{"formula": "Be₃WN₄ (beryllium tungsten nitride)", "sg": "#121", "xc": "DFT-r2SCAN", "shear modulus [GPa]": 117, "Young's modulus [GPa]": 292}
{"formula": "chalcopyrite ZnSnP2", "sg": "I-42d", "xc": "r²SCAN+rVV10", "shear modulus [GPa]": 44, "Young's modulus [GPa]": 110}
{"formula": "Cu2OsSbO6", "sg": "R-3", "xc": "r²SCAN+U", "shear modulus [GPa]": 83, "Young's modulus [GPa]": 219}
{"formula": "RhPtZn₂ intermetallic", "sg": "#225", "xc": "DFT-r2SCAN", "shear modulus [GPa]": 80, "Young's modulus [GPa]": 211}
{"formula": "Ge₂O₆SrV", "sg": "#15", "xc": "r²SCAN+U", "shear modulus [GPa]": 52, "Young's modulus [GPa]": 135}
{"formula": "CaCu₆O₈ (calcium copper oxide)", "sg": "#225", "xc": "DFT-r2SCAN", "shear modulus [GPa]": 45, "Young's modulus [GPa]": 123}
{"formula": "LaMn₂Au₄ intermetallic", "sg": "#139", "xc": "DFT-r2SCAN", "shear modulus [GPa]": 34, "Young's modulus [GPa]": 93}
{"formula": "BaO₄RaSi", "sg": "#62", "xc": "DFT-r2SCAN", "shear modulus [GPa]": 39, "Young's modulus [GPa]": 100}
{"formula": "MnNiGe (manganese nickel germanide)", "sg": "#216", "xc": "DFT-r2SCAN", "shear modulus [GPa]": 49, "Young's modulus [GPa]": 130}
{"formula": "low-temperature tetragonal La₂NiO₄", "xc": "r²SCAN+U", "shear modulus [GPa]": 54, "Young's modulus [GPa]": 143}
{"formula": "Mn3Fe4F18", "sg": "I-43m", "xc": "r²SCAN+U+rVV10", "shear modulus [GPa]": 38, "Young's modulus [GPa]": 102}
{"formula": "Li2Zn6FeGaO8(CO3)2", "sg": "Pc", "xc": "r²SCAN+U", "shear modulus [GPa]": 35, "Young's modulus [GPa]": 95}